First-principles data

DFT (LDA) predicts that NiAu (space group #129) has an orbital moment of the most magnetic element of 0.043 μB.
DFT (r2SCAN) gives Nb<sub>2</sub>FeB<sub>2</sub> (space group #127) (remark: doubtful) an orbital moment of the most magnetic element of 0.054 μB.
DFT (r2SCAN) gives Fe<sub>5</sub>CoRh<sub>2</sub> (space group #139) an orbital moment of the most magnetic element of 0.061 μB, an energy of mixing from Fe5Rh3 and Fe5Co3 in the Im-3m structure of 15.94 meV/atom, a Poisson's ratio (Hill average) of 0.282, a longitudinal speed of sound in a polycrystal of 6.209 km/s, a transverse speed of sound in a polycrystal of 3.424 km/s and an elastic Debye temperature of 488.6 K.
DFT (r2SCAN) gives Fe<sub>3</sub>W (space group #221) (remark: doubtful) an orbital moment of the most magnetic element of 0.052 μB.